CsK2Au3Sb2 (space group R-3m) was studied in r2SCAN+D3(BJ), where its E_f equals -0.55 eV/atom.
MgPd3 (space group Pmmn) (at 6 GPa) was studied in EAM (force field), where its V/N equals 15.5 Å³ per atom.